tetragonal IrO$_{2}$ in P4$_{2}$/mnm, vacancy-assisted calcium migration, substitutional on the Ir site, paired with V_Ir by DFT-r2SCAN (remark: not checked against measurements; a structure wasn't relaxed in its final electronic state; activation energies built on it missed their lab check) → migration barrier (in all three dimensions) 4.83 eV, top of the highest hop in which the guest moves (above the lowest guest-vacancy pair) 1.99 eV
Ni3Si in Pm-3m, Mo migration by the interstitial mechanism by RPBE on r2SCAN geometries (remark: not checked against measurements) → migration barrier (in all three dimensions) 1.34 eV, solution energy at the highest saddle (against bulk Mo) 5.60 eV
hexagonal Pd$_{2}$Si in P$\bar{6}$2m, interstitial silver diffusion by PBEsol on r2SCAN geometries (remark: not checked against measurements; the whole cell distorts, so it may depend on the cell's size) → migration barrier (within the (001) plane) 3.57 eV, upper bound on the migration barrier (in all three dimensions) 3.67 eV, solution energy at the highest saddle (against bulk Ag) 4.63 eV
cubic Nb in Im$\bar{3}$m, vacancy-assisted silver migration, substitutional on the Nb site, paired with V_Nb by RPBE on r2SCAN geometries (remark: not checked against measurements) → migration barrier (in all three dimensions) 0.77 eV, top of the highest hop in which the guest moves (above the lowest guest-vacancy pair) 0.77 eV, solute-vacancy binding energy (positive if they attract) 0.19 eV